Calculated properties

r²SCAN + transition-state theory with a kT/h prefactor gives a Ge dangling bond bonded to two Si atoms and one Ge atom near the interface between SiO₂ and fully relaxed Si₀.₅Ge₀.₅(001) (0.5 Å into the Si0.5Ge0.5 from interface 2, total charge 0, reaction: Ge• + HCl → Ge-Cl + H) (remark: one path at one site in one model; a route with other bond changes is lower; the released atom ends up bonded, not free; not checked against measurements) a decadic logarithm of the forward rate constant in 1/s, corrected for zero-point energy, at 125 °C of 8.2, a decadic logarithm of the forward rate constant in 1/s, corrected for zero-point energy, at 400 °C of 10.4, a base-10 logarithm of the reverse rate constant (s⁻¹) including zero-point energy at 125 °C of -0.4 and a base-10 logarithm of the reverse rate constant (s⁻¹) including zero-point energy at 400 °C of 5.3.
RPBE + transition-state theory with a kT/h prefactor gives a near-interface Ge dangling bond with two O and one Ge back-bonds at GeO₂ on Ge(001) (model 2) (1.1 Å into the amorphous GeO2 from interface 1, total charge 0, reaction: Ge-H + H′2 → Ge-H′ + HH′) (remark: one path at one site in one model; not checked against measurements) a decadic logarithm of the forward rate constant in 1/s, corrected for zero-point energy, at 125 °C of -20.9, a decadic logarithm of the forward rate constant in 1/s, corrected for zero-point energy, at 400 °C of -6.9, a base-10 logarithm of the reverse rate constant (s⁻¹) including zero-point energy at 125 °C of -13.0 and a base-10 logarithm of the reverse rate constant (s⁻¹) including zero-point energy at 400 °C of -2.2.